Computed values

crystal	symmetry	theory	result
ZnCsI3	#36	r²SCAN+rVV10	electron mass (along a) 0.25 m_e; electron mass (along b) 0.42 m_e; electron mass (along c) 1.2 m_e
AlPtBiO6	#163	HSE06 hybrid DFT	theoretical band gap 0.57 eV
LiHgAsCl6	C2	r²SCAN+rVV10 shifted to the HSE06 gap	refractive index at long wavelengths 2.03; electronic permittivity 4.11; refractive index at 589 nm 2.11; birefringence at long wavelengths 0.163; birefringence at 589 nm 0.190; Abbe number 17
ordered NbSe1.5S0.5	#156	r²SCAN+rVV10	permittivity at 633 nm (ε1) 10; permittivity at 633 nm (ε2) 5.7
Pb4HgSe5	I4/mmm	r²SCAN+rVV10	permittivity at 633 nm (ε1) 19; permittivity at 633 nm (ε2) 20
SnPt4Ba2Sb3	#115	r2SCAN meta-GGA	interband ε2 (3 eV) 7.3; interband ε2 (5 eV) 7.6
Ba4SbTe2	#141	r²SCAN+rVV10	field gradient Vzz (Ba) -3.19 ×10²¹ V/m²; field gradient's asymmetry (Ba) 0.22; quadrupole coupling size (Ba) 18.2 MHz; highest NQR line (Ba) 9.18 MHz; field gradient Vzz (Sb) 3.46 ×10²¹ V/m²; field gradient's asymmetry (Sb) 0.00
CrIn2KCl6	#14	r²SCAN+U+rVV10	mean Bader basin volume (K) 21.0 Å³; mean Bader basin volume (In) 30.1 Å³; mean Bader basin volume (Cr) 9.2 Å³; mean Bader basin volume (Cl) 30.0 Å³